Task: estimate the DFT-PBEsol result for Cd2SSe (P3m1).
Answer: calculated smallest direct gap 0.570 eV

Task: estimate the BLYP result for Ba2LaNbO6 (C2/m).
Answer: calculated smallest direct gap 3.291 eV

Q: What does PET-OMat-S (machine-learned potential) give for Mo3Ru6Ni (P3m1) (+1% uniaxial strain along [1-100])?
A: The energy relative to the unstrained cell is 0.748 meV/atom and the uniaxial stress, positive in tension is 2.446 GPa.

Task: estimate the DFT-PBEsol result for MnPdCo2 (P4mm).
Answer: net moment 1.72 μB/atom

Task: estimate the PET-OMat-S (machine-learned potential) result for MoZrV2Si4 (Pmm2).
Answer: shear modulus (Hill average) 51.02 GPa, Young's modulus (Hill average) 137.4 GPa, Poisson's ratio (Hill average) 0.346, longitudinal speed of sound in a polycrystal 6.254 km/s, transverse speed of sound in a polycrystal 3.032 km/s and elastic Debye temperature 411.2 K

Task: estimate the Stillinger-Weber (force field) result for a sheet of W3S4Se2 (+1.2% biaxial strain in its plane).
Answer: energy relative to the unstrained cell 3.908 meV/atom and mean in-plane stress, positive in tension 1.740 N/m

Task: estimate the Stillinger-Weber (force field) result for CdZn3S4 (P-43m).
Answer: volume 21.1 Å³/atom

Task: estimate the PBE+D3(BJ) result for Ta2WMoS8 (Cm).
Answer: lattice constant a 24.55 Å, lattice constant b 3.233 Å, lattice constant c 5.606 Å, density 6.882 g/cm³, mean distance to the nearest neighbour 2.421 Å and β of the conventional cell 103.1 °

Task: estimate the DFT-PBE result for TiVO4 (P21/c) (-0.8% uniaxial strain along [100]).
Answer: volume 10.3 Å³/atom

Task: estimate the PBE+U result for CrNbF6 (I4/mmm) (+4.5% biaxial strain in the (001) plane, other dimensions held).
Answer: net moment 0.38 μB/atom

Q: What does DFT-PBEsol give for TaNbCN (R3m)?
A: The volume is 10.8 Å³/atom.

Q: What does DFT-PBE give for Ta3NbO10 (Pm)?
A: The calculated band gap is 1.89 eV.